alpha-aluminum oxide (space group R-3c), Au interstitial (Au_i), most stable geometry for each charge state; r2SCAN (remark: not checked against measurements); relaxation volume (charge +1, Fermi level at the valence band top) 24.5 Å³; relaxation volume (charge +1, Fermi level at the conduction band bottom) 32.4 Å³; slope of the formation energy with tensile biaxial strain in the (001) plane (charge +1, Fermi level at the valence band top) -389 meV/%; slope of the formation energy with tensile strain under uniaxial stress along [100] (charge +1, Fermi level at the valence band top, minimum over orientations) -167 meV/%; slope of the formation energy with tensile strain under uniaxial stress along [100] (charge +1, Fermi level at the valence band top, maximum over orientations) -121 meV/%
GaN (gallium nitride), In substituting for Ga neighboring a vacancy on the N sublattice (In_Ga–V_N), most stable geometry for each charge state; HSE06 (remark: not checked against measurements); relaxation volume (charge +2, Fermi level at the valence band top) 10.8 Å³; relaxation volume (charge +2, Fermi level at the conduction band bottom) 23.0 Å³; slope of the formation energy with tensile biaxial strain in the (001) plane (charge +2, Fermi level at the valence band top) -240 meV/%; slope of the formation energy with tensile strain under uniaxial stress along [100] (charge +2, Fermi level at the valence band top, minimum over orientations) -107 meV/%; slope of the formation energy with tensile strain under uniaxial stress along [100] (charge +2, Fermi level at the valence band top, maximum over orientations) -69 meV/%
cubic Y2O3 (space group Ia-3), Sb on Y's site, in its lowest form at each charge; r2SCAN (remark: not checked against measurements); relaxation volume (charge 0) 2.2 Å³; slope of the formation energy with tensile biaxial strain in the (001) plane (charge 0) -21 meV/%; slope of the formation energy with tensile strain under uniaxial stress along [110] (charge 0, minimum over orientations) -9 meV/%; slope of the formation energy with tensile strain under uniaxial stress along [110] (charge 0, maximum over orientations) -7 meV/%
diamond cubic Si (space group Fd-3m), Al on Si's site next to Au on Si's site, in its lowest form at each charge; r2SCAN; relaxation volume (charge +1, Fermi level at the valence band top) 7.4 Å³; relaxation volume (charge +1, Fermi level at the conduction band bottom) 4.6 Å³; slope of the formation energy with tensile biaxial strain in the (001) plane (charge +1, Fermi level at the valence band top, minimum over orientations) -92 meV/%; slope of the formation energy with tensile biaxial strain in the (001) plane (charge +1, Fermi level at the valence band top, maximum over orientations) -40 meV/%; slope of the formation energy with tensile strain under uniaxial stress along [110] (charge +1, Fermi level at the valence band top, minimum over orientations) -97 meV/%; slope of the formation energy with tensile strain under uniaxial stress along [110] (charge +1, Fermi level at the valence band top, maximum over orientations) 11 meV/%